Calculated properties

Task: estimate the optB86b-vdW result for a 4-layer stack of InSe in AbbA BccB AbbA BaaB stacking (sites lettered from the bottom, anions in capitals) (remark: not checked against measurements).
Answer: lattice parameter fixed to that of the isolated monolayer 4.022 Å, interlayer binding energy Eb per interface 18.72 meV/Å², electrostatic potential jump from the vacuum below to the vacuum above -2.3 mV and 2D polarization Pz (+z upward, normal to the layers) -0.020 pC/m

Q: What does optB86b-vdW give for monolayer MoSe2 capped with two WSe2 layers in an overall AbA CaC AbA registry (stacking listed bottom to top, anions in uppercase, layers strained to a common in-plane lattice constant) (remark: not checked against measurements)?
A: The lattice parameter a is 3.295 Å, the interlayer binding energy Eb per interface is 24.79 meV/Å², the electrostatic potential jump from the vacuum below to the vacuum above is 41.4 mV and the 2D polarization Pz (+z upward, normal to the layers) is 0.367 pC/m.

Q: What does r2SCAN+rVV10 give for a 5-layer stack of BN in Ab Ca Ac Cb Bc stacking (stacking sequence read from the bottom up, capital letters denote anions)?
A: The lattice parameter fixed to that of the isolated monolayer is 2.498 Å.

Task: estimate the optB86b-vdW result for a 5 ML film of WS2 with layer sequence (AbA)(BcB)(CaC)(AbA)(BcB) (stacking sequence read from the bottom up, capital letters denote anions) (remark: not checked against measurements).
Answer: lattice parameter fixed to that of the isolated monolayer 3.168 Å, interlayer binding energy Eb per interface 25.10 meV/Å², electrostatic potential jump from the vacuum below to the vacuum above -230.2 mV and 2D polarization Pz (+z upward, normal to the layers) -2.038 pC/m

Task: estimate the rev-vdW-DF2 result for a 5-layer stack of MoS2 in AbA CaC AbA CaC AcA stacking (sites lettered from the bottom, anions in capitals) (remark: not checked against measurements).
Answer: lattice parameter fixed to that of the isolated monolayer 3.163 Å, interlayer binding energy Eb per interface 22.68 meV/Å², electrostatic potential jump from the vacuum below to the vacuum above 62.9 mV and 2D polarization Pz (+z upward, normal to the layers) 0.557 pC/m

Q: What does r2SCAN+rVV10 give for a stack of α-In2Se3 (fourfold side down), α-In2Se3 (fourfold side down) and α-In2Se3 (fourfold side up) (bottom to top) in AbBcA BaAcB AcBbA stacking (stacking sequence read from the bottom up, capital letters denote anions) (remark: not checked against measurements)?
A: The lattice parameter fixed to that of the isolated monolayer is 4.028 Å and the magnitude of the electrostatic potential step across a lone α-In2Se3 layer on this lattice is 1.364 V.

Task: estimate the rev-vdW-DF2 result for a 5-layer stack of WSe2 in AbA BaB CbC BcB CbC stacking (stacking sequence read from the bottom up, capital letters denote anions) (remark: not checked against measurements).
Answer: lattice parameter fixed to that of the isolated monolayer 3.299 Å, interlayer binding energy Eb per interface 22.95 meV/Å², electrostatic potential jump from the vacuum below to the vacuum above 53.2 mV and 2D polarization Pz (+z upward, normal to the layers) 0.471 pC/m

Task: estimate the r2SCAN+rVV10 result for a vertical heterostructure of bottom MoS2 (AbA), middle WS2 (BcB) and top MoS2 (CaC) monolayers (stacking listed bottom to top, anions in uppercase, layers strained to a common in-plane lattice constant) (remark: not checked against measurements).
Answer: lattice parameter a 3.172 Å, biaxial lattice strain on MoS2 0.02 %, biaxial lattice strain on WS2 -0.04 %, interlayer binding energy Eb per interface 21.89 meV/Å², electrostatic potential jump from the vacuum below to the vacuum above -108.9 mV and 2D polarization Pz (+z upward, normal to the layers) -0.964 pC/m

Q: What does optB86b-vdW give for AbA/CaC/AcA/CaC-stacked 4-layer MoSe2 (stacking sequence read from the bottom up, capital letters denote anions) (remark: not checked against measurements)?
A: The lattice parameter fixed to that of the isolated monolayer is 3.291 Å, the interlayer binding energy Eb per interface is 25.22 meV/Å², the electrostatic potential jump from the vacuum below to the vacuum above is 52.2 mV and the 2D polarization Pz (+z upward, normal to the layers) is 0.462 pC/m.

Task: estimate the r2SCAN+rVV10 result for a bilayer of H-MoSTe (S-Mo-Te from the bottom) on WSe2 sliding from AbA BaB to AbA CbC stacking (stacking listed bottom to top, anions in uppercase, layers strained to a common in-plane lattice constant) (remark: not checked against measurements).
Answer: lattice parameter a 3.325 Å, biaxial lattice strain on WSe2 0.66 %, biaxial strain of the H-MoSTe (S-Mo-Te from the bottom) layer -0.74 %, magnitude of the electrostatic potential step across a lone H-MoSTe layer on this lattice 1.536 V, change in the vacuum-to-vacuum electric potential difference, top minus bottom -40.0 mV and out-of-plane 2D switchable polarisation (magnitude of ΔPz/2) 0.177 pC/m

Task: estimate the r2SCAN+rVV10 result for Ga2S3 (monolayer, structure type α-In2Se3) (relaxed from an initially polar configuration at a biaxial strain of -1%, lower cations in fourfold and upper cations in sixfold coordination) (remark: not checked against measurements).
Answer: lattice parameter a 3.557 Å, vertical centre-to-centre distance between the highest and lowest atoms 5.94 Å, height of the middle anion above the metals' mean 0.319 Å, 2D polarization Pz (+z upward, normal to the layers) -14.40 pC/m, electrostatic potential offset of the upper vacuum from the lower vacuum -1.626 V and mean in-plane 2D stress (positive if tensile) -1.70 N/m

Q: What does r2SCAN+rVV10 give for Ga2Se3 (monolayer, structure type α-In2Se3) (relaxed from an initially polar configuration at a biaxial strain of +2%, lower cations in fourfold and upper cations in sixfold coordination) (remark: not checked against measurements; another form is lower than the polar one)?
A: The lattice parameter a is 3.852 Å, the vertical centre-to-centre distance between the highest and lowest atoms is 6.22 Å, the height of the middle anion above the metals' mean is 0.370 Å, the 2D polarization Pz (+z upward, normal to the layers) is -10.85 pC/m, the electrostatic potential offset of the upper vacuum from the lower vacuum is -1.226 V and the mean in-plane 2D stress (positive if tensile) is 2.52 N/m.